Relaxed structures from a DFT study of these cases:
- Fe on Ga's site with added H near the interface of amorphous SiO2 on amorphous InGaZnO4 (model 2)
- Fe on Ga's site near the interface of amorphous SiO2 on amorphous InGaZnO4 (model 2)

They can include metastable forms and reference structures, such as a clean host or a free molecule. Learned potentials proposed many of the starting structures, and made any amorphous part.

A periodic cell (FeGa19In20O150Si35Zn20, charge +3, net moment 4 μB), relaxed in HSE06:
245
Lattice="11 0 0 0 11 0 0 0 26.7144" pbc="T T T"
In 8.235 5.615 0.014
O 1.332 6.969 0.054
In 0.039 9.066 0.075
O 3.573 9.126 0.103
Zn 8.913 1.121 0.23
O 6.916 1.34 0.162
Zn 10.593 3.406 0.572
O 7.193 3.832 0.57
O 6.655 6.831 0.717
Zn 5.827 0.026 0.932
O 6.783 9.383 0.893
Ga 2.569 10.56 1.101
O 9.716 10.555 1.073
Zn 2.802 7.678 1.192
O 9.919 7.808 1.312
Zn 2.271 2.696 1.637
Zn 0.041 6.238 1.624
O 9.438 2.341 1.779
O 3.912 6.301 1.798
O 1.534 9.157 1.806
O 4.225 0.004 1.871
O 0.836 4.179 1.931
O 1.633 0.921 2.093
O 9.055 5.367 2.056
In 8.518 9.078 2.147
Zn 10.618 0.806 2.412
In 5.727 6.666 2.597
In 7.923 3.461 2.666
O 3.249 3.422 3.087
O 1.231 6.773 3.149
In 2.815 5.414 3.348
O 7.458 7.71 3.374
O 9.176 10.627 3.402
O 6.503 2.169 3.474
O 6.792 5.143 3.646
Ga 1.587 8.548 3.632
Ga 4.553 10.271 3.567
Ga 8.534 6.087 3.711
In 0.183 3.635 3.834
O 3.502 8.765 3.768
O 6.382 10.316 3.847
Zn 4.67 2.531 3.966
Zn 1.919 0.749 4.127
O 0.221 1.65 4.245
O 9.265 4.045 4.385
O 3.825 0.688 4.518
O 4.442 6.32 4.473
O 0.935 9.988 4.619
Ga 7.038 0.868 4.652
Zn 10.089 0.106 5.148
Zn 6.908 8.758 5.115
O 1.561 4.671 5.191
O 9.408 6.726 5.207
Ga 5.792 5.252 5.359
Ga 3.737 7.793 5.53
O 8.59 1.313 5.554
O 4.633 3.738 5.633
O 1.792 7.792 5.64
O 6.627 6.888 6.039
O 4.984 9.15 6.003
Ga 2.838 3.681 6.223
O 8.319 9.617 6.169
O 6.107 1.06 6.327
O 7.249 4.422 6.346
In 0.322 6.345 6.257
In 9.134 3.212 6.417
O 2.546 1.854 6.535
Ga 1.101 9.485 6.489
In 4.208 0.211 6.584
Ga 8.234 6.069 6.648
O 0.012 10.988 6.893
O 4.007 6.759 7.106
Zn 6.242 2.871 7.157
O 9.789 5.177 7.249
Zn 7.867 0.366 7.362
O 2.653 10.01 7.367
Ga 0.953 1.425 7.477
O 10.931 2.921 7.454
Zn 5.637 7.801 7.514
O 10.871 8.349 7.497
Ga 9.039 8.799 7.636
O 2.764 4.174 7.983
O 7.984 2.285 8.08
O 8.209 7.172 8.204
O 1.137 6.176 8.312
Ga 3.021 6.018 8.437
O 5.321 3.821 8.561
O 4.454 0.821 8.72
Zn 0.146 4.452 8.697
Zn 3.255 2.464 8.819
O 8.348 10.038 8.832
O 5.451 8.86 9.05
O 1.611 1.435 9.209
In 3.564 9.762 9.232
Ga 0.683 7.907 9.29
O 7.082 4.598 9.603
O 2.595 7.873 9.642
Ga 8.778 6.187 9.739
Ga 8.388 2.838 9.808
O 4.137 5.821 9.935
O 9.498 4.452 10.12
O 0.487 9.672 10.08
Zn 9.756 10.596 10.082
O 9.755 1.584 10.23
Fe 5.412 4.458 10.179
O 10.248 7.245 10.202
Ga 0.502 2.01 10.54
In 6.921 8.924 10.471
In 5.08 1.188 10.722
O 4.024 3.053 10.666
O 1.027 3.811 10.777
O 7.134 2.16 11.072
O 7.795 7.042 11.079
O 3.508 10.682 11.133
Ga 3.649 7.144 11.231
O 6.064 10.565 11.507
Ga 2.692 3.996 11.614
O 8.663 9.734 11.559
In 1.545 10.175 11.783
Zn 10.534 4.692 11.917
O 5.707 4.76 11.913
O 5.283 7.895 11.924
O 0.868 1.152 12.1
In 9.63 7.975 12.238
O 2.879 5.736 12.27
O 2.694 8.343 12.354
In 7.639 0.447 12.46
Zn 6.832 3.377 12.766
In 6.679 6.426 12.803
O 10.762 6.351 12.765
In 4.33 9.617 12.95
O 2.651 3.369 13.322
Zn 1.413 7.09 13.257
O 0.277 9.092 13.303
O 6.079 1.786 13.467
O 8.05 4.724 13.472
O 10.335 3.517 13.585
O 9.012 0.797 13.821
O 8.152 7.582 13.793
O 2.378 10.554 13.815
In 0.936 2.138 13.888
In 3.426 5.048 14.272
O 5.511 10.476 14.334
O 5.25 6.186 14.408
Si 1.09 9.879 14.506
Si 9.15 4.123 14.555
Si 5.539 1.009 14.815
O 0.128 0.087 15.028
Si 9.484 0.026 15.135
O 2.145 6.494 15.075
O 4.091 1.59 15.244
O 8.88 9.55 15.238
Si 8.146 8.132 15.327
O 8.273 3.038 15.373
O 4.003 8.221 15.548
O 1.613 2.607 15.688
O 9.79 5.06 15.719
Si 5.273 7.217 15.697
O 1.423 8.907 15.735
O 6.582 8.116 15.754
Si 2.509 7.762 16.046
O 6.546 1.241 16.062
Si 3.113 2.467 16.162
O 3.837 4.024 16.171
O 9.122 0.808 16.482
Si 7.954 1.913 16.49
O 8.901 7.306 16.463
O 5.053 6.244 16.961
Si 9.362 5.884 17.061
Si 4.62 4.771 17.45
O 2.564 7.518 17.615
O 3.088 1.975 17.672
O 5.891 3.908 17.836
O 8.161 5.154 17.855
O 7.992 2.512 17.978
O 10.518 6.165 18.147
O 0.702 0.806 18.423
Si 7.372 3.901 18.494
O 3.623 4.842 18.684
Si 1.97 1.786 18.814
Si 2.562 7.922 19.186
O 1.362 3.194 19.304
O 9.838 9.792 19.261
O 2.963 9.462 19.427
Si 10.825 0.062 19.578
Si 10.831 6.553 19.699
O 1.11 7.527 19.735
O 2.866 1.085 19.964
O 3.625 7.057 20.021
O 7.333 3.925 20.098
Si 3.763 5.469 20.182
O 9.898 1.138 20.379
O 9.678 7.436 20.428
O 0.088 5.166 20.509
Si 2.537 10.602 20.501
Si 9.279 8.993 20.598
O 0.942 10.511 20.628
Si 1.22 4.019 20.684
O 5.207 5.243 20.794
O 7.693 9.03 20.972
O 2.611 4.768 21.057
Si 6.482 4.47 21.362
Si 9.368 0.58 21.809
O 0.942 2.924 21.845
O 9.803 9.972 21.845
O 7.752 0.513 21.937
O 3.196 10.469 21.942
O 7.362 5.505 22.204
Si 7.242 9.978 22.231
O 5.925 3.255 22.274
O 5.654 9.825 22.32
O 10.004 1.508 22.967
Si 4.405 10.587 22.967
Si 0.414 2.265 23.2
O 4.894 1.074 23.351
O 9.585 4.942 23.447
O 8.873 7.366 23.416
Si 8.243 5.867 23.492
Si 5.33 2.594 23.593
O 7.83 9.677 23.731
O 1.341 1.201 24.035
O 3.961 3.304 24.176
O 0.413 3.436 24.318
O 3.876 9.889 24.323
O 0.901 5.973 24.392
Si 8.868 8.637 24.406
Si 10.731 4.863 24.542
O 6.441 2.76 24.782
O 7.461 5.609 24.857
O 3.136 7.349 24.895
O 10.277 9.194 24.912
Si 3.993 8.659 25.327
O 5.558 8.261 25.422
Si 2.057 6.29 25.466
Si 1.158 1.234 25.645
Si 3.46 3.448 25.688
O 8.159 8.116 25.813
O 2.801 4.899 25.93
O 10.163 4.902 26.1
O 10.728 1.735 26.225
O 2.326 2.34 26.252
O 1.503 10.781 26.282
Si 6.317 2.802 26.39
Si 6.713 8.171 26.508
O 4.714 3.071 26.691

A periodic cell (FeGa19HIn20O150Si35Zn20, charge +3, net moment 3 μB), relaxed in HSE06:
246
Lattice="11 0 0 0 11 0 0 0 26.7144" pbc="T T T"
In 8.232 5.607 0.005
O 1.3 6.934 0.094
O 3.591 9.152 0.116
In 10.934 9.169 0.099
Zn 8.929 1.187 0.202
O 6.911 1.367 0.183
Zn 10.678 3.449 0.588
O 7.192 3.855 0.597
O 6.665 6.832 0.721
Zn 5.802 0.034 0.906
O 6.778 9.407 0.893
O 9.677 10.621 1.01
Ga 2.539 10.569 1.088
Zn 2.789 7.693 1.163
O 9.909 7.959 1.469
Zn 2.34 2.628 1.694
Zn 0.004 6.36 1.656
O 4.19 0.063 1.849
O 9.482 2.422 1.787
O 3.901 6.319 1.774
O 1.536 9.15 1.797
O 0.95 4.152 1.967
O 9.115 5.418 2.046
O 1.575 0.899 2.094
In 8.497 9.296 2.24
Zn 10.477 0.795 2.46
In 5.714 6.691 2.585
In 7.942 3.49 2.695
O 3.377 3.386 3.088
O 1.212 6.752 3.2
In 2.801 5.355 3.266
O 7.446 7.76 3.352
O 6.598 2.123 3.495
Ga 4.513 10.295 3.527
O 6.823 5.174 3.627
Ga 8.53 6.197 3.646
Ga 1.579 8.539 3.604
O 8.909 10.855 3.583
In 0.158 3.6 3.799
O 3.487 8.77 3.768
O 6.311 10.263 3.812
Zn 4.766 2.457 4.014
Zn 1.885 0.694 4.078
O 0.236 1.641 4.302
O 9.278 4.028 4.408
O 4.443 6.298 4.435
O 3.771 0.668 4.533
Ga 7.345 0.721 4.457
O 0.892 9.943 4.609
Zn 6.863 8.757 5.094
Zn 10.091 0.135 5.178
O 1.57 4.636 5.174
O 9.411 6.738 5.183
Ga 5.811 5.256 5.334
Ga 3.747 7.763 5.491
O 8.617 1.344 5.716
O 4.66 3.741 5.658
O 1.812 7.778 5.667
O 6.656 6.872 6.013
O 4.981 9.094 6.035
In 0.324 6.335 6.143
Ga 2.861 3.692 6.209
O 8.22 9.599 6.219
O 6.132 1.015 6.271
O 7.256 4.421 6.362
In 9.156 3.21 6.454
Ga 1.113 9.457 6.48
In 4.272 0.145 6.56
Ga 8.266 6.045 6.621
O 2.639 1.876 6.665
O 0.056 10.962 6.91
Zn 6.253 2.832 7.054
O 4.053 6.697 7.058
O 9.855 5.158 7.217
Zn 7.792 0.365 7.326
O 2.665 9.976 7.381
Ga 1.004 1.379 7.498
Zn 5.679 7.752 7.496
O 10.845 8.358 7.496
O 10.917 2.831 7.555
Ga 9.017 8.783 7.617
O 2.608 4.218 7.978
O 7.952 2.311 8.143
O 8.224 7.142 8.192
O 1.145 6.258 8.262
Ga 3.013 6.055 8.369
Zn 0.438 4.411 8.518
O 5.156 3.426 8.563
O 4.486 0.675 8.75
Zn 3.316 2.418 8.72
O 8.355 10.011 8.863
O 5.465 8.736 9.083
O 1.67 1.404 9.244
In 3.614 9.707 9.217
Ga 0.644 7.851 9.254
O 6.867 4.978 9.485
Ga 8.717 6.159 9.743
O 2.699 7.725 9.671
Ga 8.47 2.749 9.827
O 4.282 5.707 9.793
Fe 5.413 4.398 9.912
Zn 9.819 10.538 10.05
O 0.546 9.582 10.098
O 9.302 4.42 10.23
O 10.24 7.17 10.203
O 9.791 1.508 10.287
In 7.005 8.978 10.398
Ga 0.532 1.996 10.528
In 5.073 1.175 10.703
O 4.041 3.052 10.722
O 0.994 3.825 10.739
O 7.14 2.231 11.077
O 7.817 7.103 11.114
Ga 3.677 7.162 11.244
O 3.537 10.593 11.162
O 6.123 10.583 11.467
Ga 2.645 3.913 11.601
O 8.733 9.754 11.573
O 5.735 4.8 11.838
In 1.567 10.173 11.799
Zn 10.472 4.702 11.87
O 5.277 7.89 11.961
O 0.913 1.164 12.111
H 4.805 4.981 12.107
O 3.229 5.595 12.201
In 9.643 7.957 12.203
In 7.683 0.469 12.423
O 2.671 8.27 12.395
Zn 6.863 3.372 12.762
O 10.798 6.336 12.753
In 6.717 6.498 12.831
In 4.327 9.588 12.977
O 2.487 3.435 13.345
Zn 1.327 7.207 13.361
O 0.284 9.082 13.353
O 6.079 1.795 13.451
O 7.994 4.77 13.482
O 10.268 3.547 13.582
O 9.024 0.829 13.818
O 8.216 7.593 13.818
O 2.393 10.531 13.827
In 0.832 2.156 13.909
In 3.316 5.057 14.334
O 5.503 10.486 14.333
O 5.218 6.158 14.386
Si 1.097 9.902 14.538
Si 9.102 4.166 14.561
Si 5.533 1.023 14.798
O 0.122 0.109 15.028
Si 9.473 0.055 15.138
O 2.089 6.533 15.11
O 4.082 1.619 15.211
Si 8.15 8.154 15.344
O 8.849 9.591 15.264
O 8.225 3.076 15.368
O 3.997 8.211 15.529
O 1.587 2.592 15.694
O 9.745 5.105 15.719
Si 5.26 7.193 15.672
O 6.57 8.093 15.706
O 1.432 8.952 15.785
O 6.535 1.251 16.052
Si 2.51 7.795 16.082
Si 3.09 2.453 16.157
O 3.797 4.025 16.181
O 9.123 0.861 16.47
Si 7.931 1.942 16.486
O 8.885 7.349 16.507
O 5.035 6.236 16.943
Si 9.334 5.911 17.083
Si 4.598 4.77 17.456
O 2.593 7.541 17.642
O 3.083 1.944 17.658
O 5.871 3.909 17.834
O 8.13 5.175 17.865
O 7.977 2.531 17.973
O 10.506 6.168 18.154
O 0.698 0.797 18.429
Si 7.35 3.912 18.502
O 3.605 4.859 18.688
Si 1.966 1.777 18.812
Si 2.569 7.928 19.223
O 1.367 3.196 19.282
O 9.847 9.784 19.271
O 2.969 9.464 19.464
Si 10.825 0.059 19.594
Si 10.827 6.55 19.71
O 1.11 7.518 19.738
O 2.869 1.091 19.963
O 7.317 3.915 20.101
O 3.626 7.054 20.052
Si 3.753 5.462 20.199
O 9.89 1.135 20.383
O 9.679 7.434 20.439
O 0.08 5.153 20.5
Si 2.541 10.618 20.527
Si 9.279 8.992 20.612
O 0.946 10.522 20.644
Si 1.212 4.004 20.675
O 5.195 5.216 20.797
O 7.694 9.032 20.979
O 2.596 4.758 21.059
Si 6.472 4.453 21.376
Si 9.367 0.582 21.821
O 0.934 2.893 21.814
O 7.751 0.512 21.946
O 9.806 9.975 21.851
O 3.202 10.508 21.964
O 7.355 5.497 22.198
Si 7.241 9.977 22.243
O 5.926 3.238 22.288
O 5.652 9.828 22.318
O 10.003 1.516 22.971
Si 4.415 10.59 22.991
Si 0.418 2.27 23.196
O 4.919 1.065 23.398
O 9.583 4.951 23.436
O 8.842 7.367 23.398
Si 8.234 5.863 23.488
Si 5.338 2.594 23.623
O 7.829 9.675 23.741
O 1.346 1.214 24.032
O 3.965 3.304 24.187
O 0.439 3.468 24.277
O 3.879 9.866 24.325
O 0.892 5.999 24.398
Si 8.869 8.625 24.406
Si 10.731 4.877 24.533
O 6.449 2.784 24.805
O 7.453 5.6 24.85
O 10.293 9.152 24.885
O 3.129 7.346 24.952
Si 4.006 8.654 25.349
O 5.572 8.26 25.44
Si 2.032 6.288 25.497
Si 1.161 1.253 25.645
Si 3.458 3.451 25.7
O 8.177 8.102 25.823
O 2.777 4.889 25.931
O 10.159 4.9 26.087
O 10.743 1.8 26.199
O 2.348 2.324 26.259
O 1.48 10.79 26.27
Si 6.316 2.825 26.416
Si 6.733 8.182 26.53
O 4.714 3.099 26.705

A periodic cell (FeGa19In20O150Si35Zn20, charge +1, net moment 4 μB), relaxed in HSE06:
245
Lattice="11 0 0 0 11 0 0 0 26.7144" pbc="T T T"
In 8.23 5.614 0.024
O 1.303 6.934 0.076
O 3.545 9.12 0.11
In 10.945 9.147 0.11
Zn 8.929 1.15 0.212
O 6.912 1.349 0.156
Zn 10.65 3.426 0.594
O 7.187 3.845 0.57
O 6.651 6.833 0.717
O 6.797 9.409 0.895
Zn 5.836 0.049 0.983
O 9.688 10.593 1.014
Ga 2.525 10.56 1.11
Zn 2.76 7.676 1.213
O 9.879 7.914 1.421
Zn 10.99 6.328 1.649
Zn 2.303 2.625 1.725
O 4.191 0.018 1.844
O 9.447 2.388 1.76
O 3.915 6.311 1.772
O 1.504 9.149 1.805
O 0.909 4.133 1.957
O 9.097 5.395 2.032
O 1.579 0.891 2.11
In 8.504 9.26 2.264
Zn 10.466 0.782 2.489
In 5.717 6.689 2.607
In 7.921 3.461 2.681
O 3.385 3.396 3.063
O 1.241 6.754 3.119
In 2.817 5.361 3.294
O 6.575 2.075 3.426
O 7.459 7.717 3.361
Ga 4.51 10.254 3.534
O 6.799 5.138 3.614
Ga 1.557 8.527 3.638
O 8.896 10.835 3.575
Ga 8.532 6.121 3.684
In 0.155 3.623 3.829
O 3.464 8.748 3.758
O 6.317 10.234 3.771
Zn 4.761 2.444 4.012
Zn 1.877 0.729 4.155
O 0.196 1.648 4.262
O 9.251 4.064 4.374
O 4.429 6.293 4.448
O 3.789 0.655 4.495
Ga 7.306 0.714 4.473
O 0.862 9.959 4.606
O 1.561 4.654 5.144
Zn 6.863 8.746 5.111
Zn 10.057 0.108 5.19
O 9.401 6.726 5.198
Ga 5.79 5.218 5.332
Ga 3.717 7.765 5.522
O 4.651 3.71 5.624
O 1.762 7.764 5.612
O 8.619 1.369 5.665
O 6.611 6.85 5.999
O 4.99 9.09 5.987
O 6.151 1.017 6.222
Ga 2.841 3.664 6.177
In 0.302 6.328 6.239
O 8.257 9.603 6.189
O 7.224 4.399 6.357
In 4.268 0.147 6.531
O 2.529 1.847 6.47
In 9.133 3.217 6.452
Ga 1.075 9.474 6.483
Ga 8.207 6.057 6.641
O 0.035 10.995 6.918
O 3.987 6.736 7.087
Zn 6.245 2.829 7.164
O 9.763 5.172 7.235
Zn 7.814 0.373 7.313
O 2.663 9.938 7.286
Ga 0.983 1.448 7.472
O 10.938 2.933 7.506
Zn 5.648 7.718 7.517
O 10.838 8.342 7.488
Ga 9.002 8.793 7.636
O 2.796 4.186 7.916
O 8.024 2.278 8.121
O 8.162 7.187 8.174
O 1.106 6.151 8.285
Ga 2.996 6.003 8.423
O 4.426 0.62 8.621
Zn 0.078 4.481 8.722
Zn 3.352 2.521 8.782
O 5.364 3.093 8.846
O 8.319 10.037 8.846
O 5.426 8.755 9.059
O 1.707 1.465 9.185
In 3.551 9.715 9.179
Ga 0.619 7.843 9.278
O 6.904 5.06 9.465
O 2.553 7.844 9.61
Ga 8.568 6.122 9.742
Ga 8.508 2.74 9.817
O 4.075 5.75 9.918
Fe 5.48 4.386 10.12
O 9.422 4.405 10.134
O 0.431 9.59 10.111
Zn 9.751 10.575 10.077
O 9.866 1.53 10.221
O 10.174 7.129 10.153
In 6.928 8.968 10.422
In 5.191 1.291 10.452
Ga 0.601 2.012 10.523
O 4.021 3.079 10.785
O 1.02 3.832 10.798
O 7.229 2.202 11.086
O 7.811 7.133 11.132
O 3.496 10.687 11.064
Ga 3.666 7.137 11.17
O 6.061 10.661 11.387
Ga 2.702 4.042 11.623
O 8.653 9.76 11.579
In 1.562 10.164 11.745
Zn 10.51 4.707 11.896
O 5.766 4.782 11.896
O 5.28 7.929 11.892
O 0.913 1.151 12.095
In 9.62 7.963 12.181
O 2.894 5.777 12.286
O 2.708 8.355 12.304
In 7.608 0.459 12.465
Zn 6.859 3.42 12.738
O 10.769 6.36 12.757
In 6.661 6.461 12.778
In 4.351 9.697 12.808
Zn 1.427 7.122 13.208
O 0.301 9.085 13.302
O 2.612 3.436 13.356
O 6.168 1.835 13.512
O 8.069 4.742 13.524
O 10.338 3.503 13.592
O 8.982 0.753 13.85
O 8.154 7.588 13.806
O 2.409 10.558 13.797
In 0.956 2.152 13.872
O 5.55 10.497 14.242
In 3.44 5.1 14.26
O 5.254 6.237 14.418
Si 1.12 9.89 14.483
Si 9.165 4.109 14.571
Si 5.588 1.01 14.793
O 0.149 0.095 15.003
O 2.157 6.537 15.072
Si 9.511 10.998 15.141
O 4.141 1.588 15.24
Si 8.162 8.117 15.336
O 8.951 9.509 15.304
O 8.302 3.026 15.415
O 4.022 8.255 15.623
O 1.635 2.552 15.698
O 9.834 5.025 15.747
Si 5.289 7.251 15.714
O 1.446 8.952 15.748
O 6.6 8.149 15.784
O 6.578 1.181 16.072
Si 3.145 2.461 16.139
Si 2.515 7.792 16.05
O 3.854 4.029 16.157
O 9.161 0.783 16.497
Si 7.978 1.873 16.494
O 8.868 7.249 16.48
O 5.084 6.248 16.968
Si 9.385 5.852 17.072
Si 4.647 4.769 17.427
O 2.531 7.514 17.623
O 3.131 1.979 17.661
O 5.92 3.904 17.811
O 8.223 5.096 17.905
O 7.985 2.453 17.996
O 10.544 6.178 18.151
O 0.732 0.798 18.414
Si 7.387 3.854 18.497
O 3.656 4.828 18.671
Si 2.002 1.782 18.788
Si 2.57 7.913 19.188
O 1.385 3.187 19.282
O 9.871 9.782 19.259
O 2.975 9.452 19.433
Si 10.85 0.06 19.569
Si 10.847 6.546 19.705
O 1.131 7.513 19.776
O 2.894 1.081 19.945
O 3.65 7.048 20.002
O 7.312 3.866 20.102
Si 3.782 5.459 20.164
O 9.912 1.132 20.362
O 9.694 7.431 20.433
O 0.096 5.146 20.5
Si 2.56 10.605 20.498
Si 9.301 8.991 20.597
O 0.965 10.522 20.627
Si 1.236 4.004 20.667
O 5.215 5.23 20.797
O 2.62 4.766 21.034
O 7.714 9.036 20.967
Si 6.474 4.43 21.366
Si 9.388 0.581 21.8
O 0.968 2.897 21.815
O 9.826 9.975 21.836
O 7.772 0.511 21.928
O 3.225 10.478 21.934
O 7.368 5.456 22.2
Si 7.263 9.977 22.235
O 5.897 3.224 22.273
O 5.675 9.823 22.319
O 10.021 1.52 22.946
Si 4.42 10.568 22.983
Si 0.438 2.268 23.191
O 4.906 1.05 23.385
O 9.6 4.949 23.43
O 8.827 7.357 23.386
Si 8.241 5.845 23.49
Si 5.322 2.581 23.614
O 7.857 9.68 23.728
O 1.352 1.204 24.028
O 3.951 3.287 24.181
O 0.448 3.462 24.272
O 3.87 9.843 24.308
O 0.903 5.986 24.391
Si 8.871 8.609 24.405
Si 10.74 4.869 24.538
O 6.442 2.769 24.782
O 7.469 5.579 24.853
O 3.143 7.325 24.925
O 10.301 9.117 24.886
O 5.566 8.277 25.447
Si 3.993 8.643 25.356
Si 2.042 6.283 25.494
Si 1.158 1.243 25.646
Si 3.451 3.436 25.702
O 8.159 8.095 25.806
O 2.786 4.882 25.926
O 10.158 4.889 26.081
O 10.732 1.787 26.177
O 2.338 2.32 26.252
O 1.483 10.786 26.27
Si 6.318 2.809 26.398
Si 6.727 8.187 26.538
O 4.716 3.077 26.687

A periodic cell (Ga20In20O150Si35Zn20), relaxed in r2SCAN:
245
Lattice="11 0 0 0 11 0 0 0 26.7144" pbc="T T T"
O 4.724 3.094 -0.002
In 8.252 5.696 0.062
O 1.285 6.968 0.088
In 10.966 9.112 0.111
Zn 8.94 1.139 0.25
O 6.936 1.378 0.199
O 3.525 9.116 0.153
Zn 10.638 3.428 0.614
O 7.195 3.891 0.569
O 6.617 6.88 0.723
O 6.805 9.469 0.903
O 9.714 10.574 1.023
Ga 2.521 10.567 1.142
Zn 5.902 0.141 1.178
Zn 2.739 7.679 1.271
O 9.824 7.849 1.353
Zn 10.969 6.296 1.666
O 9.456 2.384 1.789
Zn 2.281 2.615 1.752
O 3.884 6.281 1.758
O 1.468 9.157 1.821
O 4.182 0.036 1.874
O 0.898 4.155 1.972
O 1.562 0.89 2.14
O 9.082 5.38 2.057
In 8.508 9.238 2.268
Zn 10.479 0.759 2.514
In 5.686 6.689 2.618
In 7.89 3.458 2.671
O 3.389 3.385 3.057
O 1.207 6.76 3.116
In 2.782 5.346 3.308
O 6.534 2.037 3.367
O 7.454 7.701 3.371
O 6.761 5.12 3.623
Ga 4.491 10.236 3.56
O 8.886 10.833 3.566
Ga 8.513 6.083 3.733
Ga 1.52 8.532 3.659
O 3.439 8.727 3.725
O 6.313 10.238 3.724
In 0.117 3.624 3.852
Zn 4.748 2.441 4.036
Zn 1.87 0.783 4.243
O 0.16 1.645 4.275
O 9.204 4.104 4.388
O 4.409 6.293 4.443
O 3.788 0.655 4.501
Ga 7.279 0.719 4.483
O 0.84 9.982 4.614
Zn 6.867 8.747 5.092
Zn 10.011 0.085 5.2
O 1.547 4.661 5.151
O 9.376 6.751 5.225
Ga 5.747 5.214 5.354
Ga 3.694 7.771 5.512
O 8.607 1.395 5.636
O 4.604 3.698 5.64
O 1.745 7.765 5.593
O 4.979 9.108 5.933
O 6.593 6.868 5.992
O 8.258 9.633 6.149
O 6.142 1.037 6.206
Ga 2.797 3.641 6.215
In 0.269 6.327 6.252
O 2.449 1.815 6.389
O 7.162 4.412 6.384
In 4.248 0.17 6.546
In 9.09 3.242 6.474
Ga 1.046 9.48 6.487
Ga 8.163 6.073 6.696
O 10.977 10.987 6.931
O 3.995 6.727 7.059
Zn 7.811 0.415 7.324
Zn 6.196 2.837 7.253
O 9.715 5.195 7.289
O 2.65 9.902 7.268
O 10.971 2.993 7.405
Ga 0.931 1.451 7.459
Zn 5.645 7.756 7.489
O 10.822 8.333 7.468
Ga 8.991 8.825 7.616
O 2.771 4.175 7.958
O 8.007 2.283 8.112
O 8.14 7.246 8.193
O 1.112 6.156 8.27
Ga 3.009 6.018 8.418
O 4.4 0.607 8.608
Zn 0.146 4.454 8.734
O 8.321 10.084 8.817
Zn 3.291 2.533 8.925
O 5.312 3.083 8.94
O 5.441 8.771 9.029
O 1.626 1.449 9.166
In 3.549 9.712 9.175
Ga 0.639 7.863 9.263
O 7.339 4.785 9.44
O 2.574 7.795 9.6
Ga 8.671 6.101 9.725
Ga 8.423 2.989 9.783
O 4.247 5.833 9.821
Ga 5.609 4.574 10.033
O 0.46 9.633 10.038
Zn 9.775 10.657 10.018
O 9.79 1.614 10.183
O 9.67 4.435 10.157
O 10.209 7.181 10.164
In 5.268 1.35 10.411
In 6.958 8.972 10.4
Ga 0.538 2.029 10.528
O 1.073 3.808 10.841
O 3.765 2.717 10.875
O 7.257 2.256 11.098
O 7.83 7.112 11.104
O 3.491 10.621 11.059
Ga 3.702 7.118 11.165
O 6.091 10.681 11.368
O 8.705 9.782 11.535
Ga 2.733 3.918 11.689
In 1.557 10.168 11.725
Zn 10.597 4.704 11.915
O 5.71 4.755 11.908
O 5.311 7.928 11.871
O 0.835 1.131 12.096
O 2.932 5.718 12.219
In 9.633 7.97 12.176
O 2.72 8.312 12.314
In 7.699 0.524 12.371
Zn 6.813 3.419 12.74
In 6.684 6.427 12.752
O 10.773 6.354 12.804
In 4.379 9.703 12.783
Zn 1.448 7.096 13.172
O 0.293 9.096 13.28
O 6.2 1.803 13.515
O 2.595 3.439 13.457
O 8.053 4.749 13.528
O 10.336 3.502 13.607
O 9.003 0.78 13.848
O 8.154 7.601 13.8
O 2.411 10.564 13.788
In 0.936 2.118 13.891
In 3.494 5.121 14.226
O 5.527 10.462 14.282
O 5.281 6.266 14.419
Si 1.122 9.886 14.466
Si 9.154 4.113 14.566
Si 5.598 0.987 14.789
O 0.158 0.089 15.013
Si 9.517 0.013 15.136
O 2.175 6.526 15.059
O 4.155 1.59 15.242
Si 8.165 8.13 15.329
O 8.951 9.525 15.308
O 8.278 3.042 15.422
O 4.023 8.266 15.643
O 1.612 2.487 15.741
Si 5.299 7.27 15.721
O 1.436 8.939 15.733
O 9.828 5.023 15.755
O 6.61 8.167 15.808
Si 2.513 7.785 16.038
O 6.583 1.162 16.084
Si 3.144 2.457 16.129
O 3.847 4.034 16.151
O 9.177 0.804 16.498
Si 7.975 1.876 16.494
O 8.88 7.264 16.479
O 5.089 6.252 16.971
Si 9.376 5.858 17.071
Si 4.635 4.772 17.42
O 2.51 7.508 17.619
O 3.151 2.001 17.671
O 5.901 3.901 17.834
O 8.204 5.112 17.91
O 7.982 2.459 18.002
O 10.532 6.179 18.163
O 0.728 0.807 18.414
Si 7.378 3.859 18.502
O 3.634 4.839 18.664
Si 2.005 1.795 18.78
Si 2.555 7.919 19.18
O 1.375 3.197 19.283
O 9.855 9.792 19.274
O 2.961 9.463 19.427
Si 10.841 0.074 19.571
Si 10.835 6.553 19.715
O 1.119 7.526 19.786
O 2.884 1.093 19.953
O 3.64 7.059 20.001
O 7.316 3.868 20.114
Si 3.777 5.467 20.156
O 9.907 1.147 20.375
O 9.68 7.437 20.45
O 0.09 5.154 20.519
Si 2.55 10.613 20.5
Si 9.289 9.001 20.618
O 0.953 10.529 20.634
Si 1.233 4.009 20.673
O 5.218 5.24 20.781
O 2.622 4.77 21.039
O 7.7 9.049 20.994
Si 6.47 4.438 21.372
Si 9.383 0.596 21.816
O 0.971 2.897 21.823
O 7.761 0.531 21.941
O 9.821 9.988 21.856
O 3.213 10.477 21.938
O 7.362 5.461 22.218
O 5.877 3.242 22.288
Si 7.247 9.998 22.26
O 5.658 9.836 22.359
O 10.019 1.534 22.965
Si 4.391 10.582 23.01
Si 0.443 2.276 23.207
O 4.874 1.072 23.392
O 9.607 4.968 23.442
O 8.808 7.377 23.39
Si 8.239 5.856 23.508
Si 5.308 2.598 23.636
O 7.853 9.71 23.749
O 1.356 1.208 24.044
O 3.943 3.314 24.212
O 0.459 3.477 24.283
O 3.821 9.87 24.336
O 0.908 6.004 24.404
Si 8.865 8.627 24.417
Si 10.746 4.883 24.555
O 6.441 2.767 24.797
O 7.478 5.589 24.88
O 3.149 7.337 24.948
O 10.306 9.124 24.88
O 5.56 8.34 25.448
Si 3.976 8.671 25.389
Si 2.041 6.302 25.519
Si 1.159 1.243 25.667
Si 3.447 3.451 25.741
O 8.142 8.116 25.814
O 2.766 4.894 25.964
O 10.169 4.9 26.101
O 10.727 1.791 26.189
O 2.335 2.324 26.277
O 1.49 10.784 26.284
Si 6.331 2.831 26.418
Si 6.71 8.245 26.554
